Computed values

SiH2(SiH2)3 + OH⁻ reaction in water (Si-Si cleavage at SiH2-SiH2, ring cluster model of a-Si), reactants plus 3 explicit H2O, etchant conc. 1 M, direct non-adduct route / PBE0-D3(BJ)/SMD//B3LYP-D4 (remark: this method missed its lab check) / Gibbs energy of the reactant complex relative to the separated reactants (25 °C): 36.7 kJ/mol / Gibbs energy of the first transition state relative to the separated reactants (Si-O forms and Si-Si breaks, 25 °C): 55.3 kJ/mol / Gibbs energy of the intermediate relative to the separated reactants (with the bond broken and a new group on the center, 25 °C): -17.8 kJ/mol / Gibbs energy of the second transition state relative to the separated reactants (H transfer, 25 °C): -6.3 kJ/mol / Gibbs energy of the product complex relative to the separated reactants (25 °C): -103.8 kJ/mol
aqueous cleavage of the Sn-O bond of Sn(OH)3-OGa(OH)2(H2O) (a cluster model of an oxide of In, Ga, Zn or Sn, such as IGZO or ITO) by H3PO4, with 3 extra explicit water molecules and 1 M etchant, route where the new group first attaches to the metal / PBE0-D3(BJ)/SMD//B3LYP-D4 (remark: this method missed its lab check; includes the metal's uptake of water; the metal may hold too few waters; forms with a further bridge, which can be much lower, were left out) / Gibbs energy of the reactant complex relative to the separated reactants (25 °C): -41.0 kJ/mol / Gibbs energy of the first transition state relative to the separated reactants (Sn-O forms, 25 °C): -28.9 kJ/mol / Gibbs energy of the first intermediate relative to the separated reactants (with the bond whole and a new group other than water on the metal, 25 °C): -47.3 kJ/mol / Gibbs energy of the second transition state relative to the separated reactants (2 H transfers, 25 °C): -47.8 kJ/mol / Gibbs energy of the second intermediate relative to the separated reactants (with the bond whole and a new group other than water on the metal, 25 °C): -92.7 kJ/mol / Gibbs energy of the third transition state relative to the separated reactants (Sn-O forms, 25 °C): -69.0 kJ/mol
breaking of the boron–oxygen bond of BF2–OSi(OH)3, a molecular model of borosilicate glass, by solvent water with the aid of H3PO4, plus 3 explicit H2O, etchant conc. 1 M, proceeding associatively / PBE0-D3(BJ)/SMD//B3LYP-D4 (remark: this method missed its lab check) / Gibbs energy of the reactant complex relative to the separated reactants (25 °C): 7.0 kJ/mol / Gibbs energy of the first intermediate relative to the separated reactants (adduct, 25 °C): -26.7 kJ/mol / Gibbs energy of the second intermediate relative to the separated reactants (adduct, 25 °C): -11.6 kJ/mol / Gibbs energy of the third transition state relative to the separated reactants (B-O breaks, 25 °C): 13.0 kJ/mol / Gibbs energy of the product complex relative to the separated reactants (25 °C): -27.0 kJ/mol
aqueous cleavage of the Si-O bond of Si(CH3)3-OSi(OH)3 (a cluster model of a silylated oxide or low-k film) by NH3, reactants plus 3 explicit H2O, etchant conc. 1 M, direct non-adduct route / ωB97M-V/SMD//B3LYP-D4 (remark: this method missed its lab check) / Gibbs energy of the reactant complex relative to the separated reactants (25 °C): 28.1 kJ/mol / Gibbs energy of the transition state relative to the separated reactants (Si-N forms and Si-O breaks, 25 °C): 108.9 kJ/mol / Gibbs energy of the product complex relative to the separated reactants (25 °C): 81.0 kJ/mol
Ge–Sn bond oxidation in GeH2(OH)-SnH3 (GeSn model cluster) by aqueous HO2⁻, microsolvated by 3 additional waters, 1 mol/L etchant, concerted oxidation / ωB97M-V/SMD//B3LYP-D4 (remark: this method missed its lab check) / Gibbs energy of the reactant complex relative to the separated reactants (25 °C): 15.9 kJ/mol / Gibbs energy of the transition state relative to the separated reactants (Ge-O forms, Sn-O forms, Ge-Sn breaks, O-O breaks and H transfer, 25 °C): 68.2 kJ/mol / Gibbs energy of the product complex relative to the separated reactants (25 °C): -336.1 kJ/mol
Si–O bond cleavage in Si(OH)3-OSiH3 (a cluster model of SiO2) by OH⁻ in aqueous solution, plus 2 explicit H2O, etchant conc. 1 M, proceeding associatively / PBE0-D3(BJ)/SMD//B3LYP-D4 (remark: this method missed its lab check) / Gibbs energy of the reactant complex relative to the separated reactants (25 °C): -27.4 kJ/mol / Gibbs energy of the first transition state relative to the separated reactants (Si-O forms, 25 °C): 28.9 kJ/mol / Gibbs energy of the intermediate relative to the separated reactants (adduct, 25 °C): 0.0 kJ/mol / Gibbs energy of the second transition state relative to the separated reactants (Si-O breaks, 25 °C): 19.7 kJ/mol / Gibbs energy of the product complex relative to the separated reactants (25 °C): -31.7 kJ/mol
the aqueous cleavage of the Ge-Si bond of Ge(OSiH3)(SiH3)2-SiH3 (a cluster model of SiGe under its native oxide) by water, 3 further explicit waters, in pure water, direct path with no adduct / ωB97M-V/C-PCM//B3LYP-D4 (remark: this method missed its lab check) / Gibbs energy of the reactant complex relative to the separated reactants (25 °C): 27.9 kJ/mol / Gibbs energy of the transition state relative to the separated reactants (Ge-O forms, Ge-Si breaks and H transfer, 25 °C): 171.8 kJ/mol / Gibbs energy of the product complex relative to the separated reactants (25 °C): 7.5 kJ/mol
Si–H bond-breaking reaction of the model silicon cluster SiH(SiH3)2-H with OH⁻ in water, plus 3 explicit H2O, etchant conc. 1 M, proceeding associatively / PBE0-D3(BJ)/SMD//B3LYP-D4 (remark: this method missed its lab check) / Gibbs energy of the reactant complex relative to the separated reactants (25 °C): 31.0 kJ/mol / Gibbs energy of the first transition state relative to the separated reactants (Si-O forms, 25 °C): 49.6 kJ/mol / Gibbs energy of the first intermediate relative to the separated reactants (adduct, 25 °C): 38.6 kJ/mol / Gibbs energy of the second transition state relative to the separated reactants (Si-H breaks, 25 °C): 66.0 kJ/mol / Gibbs energy of the second intermediate relative to the separated reactants (with the bond broken and a new group on the center, 25 °C): 55.4 kJ/mol / Gibbs energy of the product complex relative to the separated reactants (25 °C): -50.2 kJ/mol
the aqueous cleavage of the Si-H bond of Si(OSiH3)3-H (a cluster model of silicon's native oxide) by HO2⁻ (keeping its O-O bond), 3 further explicit waters, etchant at 1 mol/L, associative path / ωB97M-V/SMD//B3LYP-D4 (remark: this method missed its lab check) / Gibbs energy of the reactant complex relative to the separated reactants (25 °C): 25.7 kJ/mol / Gibbs energy of the first transition state relative to the separated reactants (Si-O forms, 25 °C): 37.3 kJ/mol / Gibbs energy of the intermediate relative to the separated reactants (adduct, 25 °C): -1.5 kJ/mol / Gibbs energy of the second transition state relative to the separated reactants (Si-H breaks and H transfer, 25 °C): 49.6 kJ/mol / Gibbs energy of the product complex relative to the separated reactants (25 °C): -71.1 kJ/mol
Si(OSiH3)2(OH)-Cl + HF2⁻ (aqueous Si–Cl cleavage, cluster model of residual Cl in SiO2), reactants plus 3 explicit H2O, etchant conc. 1 M, direct non-adduct route / ωB97M-V/SMD//B3LYP-D4 (remark: this method missed its lab check) / Gibbs energy of the reactant complex relative to the separated reactants (25 °C): 20.3 kJ/mol / Gibbs energy of the transition state relative to the separated reactants (Si-F forms and Si-Cl breaks, 25 °C): 36.0 kJ/mol / Gibbs energy of the product complex relative to the separated reactants (25 °C): -49.2 kJ/mol
Si–Ge bond oxidation in SiH2(OH)-Ge(GeH3)3 (SiGe model cluster) by aqueous HO2⁻, microsolvated by 3 additional H2O, c(etchant) = 1 mol/L, oxidation in multiple steps / r2SCAN-D4/SMD//B3LYP-D4 (remark: this method missed its lab check) / Gibbs energy of the reactant complex relative to the separated reactants (25 °C): -13.1 kJ/mol / Gibbs energy of the first transition state relative to the separated reactants (Si-O forms, 25 °C): 19.1 kJ/mol / Gibbs energy of the intermediate relative to the separated reactants (adduct, 25 °C): -12.4 kJ/mol / Gibbs energy of the second transition state relative to the separated reactants (Ge-O forms, Si-Ge breaks, O-O breaks and H transfer, 25 °C): -23.3 kJ/mol / Gibbs energy of the product complex relative to the separated reactants (25 °C): -437.7 kJ/mol
Si nitride Si-N scission by NH3 (Si(OH)3-N(SiH3)2 cluster, aqueous phase), plus 3 explicit H2O, etchant conc. 1 M, proceeding associatively / LC-ωPBE-D3(BJ)/SMD//B3LYP-D4 (remark: this method missed its lab check) / Gibbs energy of the reactant complex relative to the separated reactants (25 °C): 18.7 kJ/mol / Gibbs energy of the first transition state relative to the separated reactants (Si-N forms, 25 °C): 116.1 kJ/mol / Gibbs energy of the intermediate relative to the separated reactants (adduct, 25 °C): 91.9 kJ/mol / Gibbs energy of the product complex relative to the separated reactants (25 °C): 18.3 kJ/mol
water attack on cluster-modeled SiGe (Si(OH)3-GeH3) with Si-Ge bond rupture in aqueous solution, associative pathway in pure water, 3 extra explicit H2O / r2SCAN-D4/SMD//B3LYP-D4 (remark: this method missed its lab check) / Gibbs energy of the reactant complex relative to the separated reactants (25 °C): 12.1 kJ/mol / Gibbs energy of the first intermediate relative to the separated reactants (adduct, 25 °C): 53.1 kJ/mol / Gibbs energy of the second transition state relative to the separated reactants (Si-Ge breaks and H transfer, 25 °C): 69.3 kJ/mol / Gibbs energy of the second intermediate relative to the separated reactants (with the bond broken and a new group on the center, 25 °C): 40.9 kJ/mol / Gibbs energy of the product complex relative to the separated reactants (25 °C): -81.6 kJ/mol
aqueous-phase reaction of H2O with Si(SiH3)(OH)F-SiH3 (Si cluster model) that breaks the Si-Si bond, associative pathway in pure water, 3 extra explicit H2O / ωB97M-V/SMD//B3LYP-D4 (remark: this method missed its lab check) / Gibbs energy of the reactant complex relative to the separated reactants (25 °C): 13.2 kJ/mol / Gibbs energy of the first transition state relative to the separated reactants (Si-O forms and 2 H transfers, 25 °C): 59.9 kJ/mol / Gibbs energy of the intermediate relative to the separated reactants (adduct, 25 °C): 58.6 kJ/mol / Gibbs energy of the second transition state relative to the separated reactants (Si-Si breaks and 3 H transfers, 25 °C): 80.4 kJ/mol / Gibbs energy of the product complex relative to the separated reactants (25 °C): -109.8 kJ/mol
HF-promoted hydrolytic cleavage of the B–F bond in the [B(OH)2F-F]⁻ anion in water, 3 additional explicit water molecules, 1 M etchant, dissociative pathway / LC-ωPBE-D3(BJ)/SMD//B3LYP-D4 (remark: this method missed its lab check) / Gibbs energy of the reactant complex relative to the separated reactants (25 °C): 19.5 kJ/mol / Gibbs energy of the first transition state relative to the separated reactants (B-F breaks and H transfer, 25 °C): 70.0 kJ/mol / Gibbs energy of the intermediate relative to the separated reactants (with the bond broken and nothing in its place, 25 °C): 43.6 kJ/mol / Gibbs energy of the second transition state relative to the separated reactants (B-O forms and H transfer, 25 °C): 57.5 kJ/mol / Gibbs energy of the product complex relative to the separated reactants (25 °C): 38.2 kJ/mol
Si–N bond cleavage in Si(NH2)3-NHCH3 (a cluster model of SiCN) by OH⁻ in aqueous solution, plus 3 explicit H2O, etchant conc. 1 M, proceeding associatively / ωB97M-V/SMD//B3LYP-D4 (remark: this method missed its lab check) / Gibbs energy of the reactant complex relative to the separated reactants (25 °C): 24.5 kJ/mol / Gibbs energy of the first transition state relative to the separated reactants (Si-O forms, 25 °C): 75.2 kJ/mol / Gibbs energy of the first intermediate relative to the separated reactants (adduct, 25 °C): 46.4 kJ/mol / Gibbs energy of the second intermediate relative to the separated reactants (adduct, 25 °C): 26.8 kJ/mol / Gibbs energy of the product complex relative to the separated reactants (25 °C): -27.3 kJ/mol